Calculated properties

crystal & space group & method & ΔH$_{f}$ [eV per atom] \\
\hline
V$_{2}$TiSrO$_{8}$ & P$\bar{3}$m1 & r²SCAN & -2.95 \\